gas-phase reaction Al(iPr-amd)(CH3)2 → Al(iPr-amd) + C2H6, iPr-amd: N,N'-diisopropylacetamidinate
functional: RPBE//PBE0-D3(BJ)
remark: not checked against measurements
ΔHr(T = 298 K): 155.2 kJ mol⁻¹

AlMe2(OiPr) adsorbed on a free monolayer of h-BN, coverage 0.74 per nm², intact
functional: RPBE-D3//r²SCAN+rVV10
remark: not checked against measurements; counts from the monomer, though the vapour can be largely dimers
adsorption energy, defined as E(adsorbate/surface) − E(surface) − E(free adsorbate): -0.47 eV

lutetium-doped wurtzite AlN (8.33% of cation sites), (0001) film, -2% epitaxial strain, one Al44Lu4N48 SQS supercell, single-domain state
functional: PBEsol
remark: the same calculation in r2SCAN+rVV10 missed its lab check
piezoelectric charge constant d33,f of a clamped film, perpendicular to the film plane: 3.75 pm/V

amorphous SiO2 surface bearing 4.1 OH groups per nm², (1-ethyl-1,4-cyclohexadiene)(ethylbenzene)ruthenium adsorbed, 1.45 nm² periodic slab, gas held at 10 Pa
functional: transition-state theory on ωB97M-V//r²SCAN+rVV10
remark: not checked against measurements; one patch of a glass that a learned potential made; the reference surface relaxed to a lower form; the slab has a lower form
log10(θ) at adsorption-desorption equilibrium for the intact molecule, 250 °C, reactions ignored: -2.8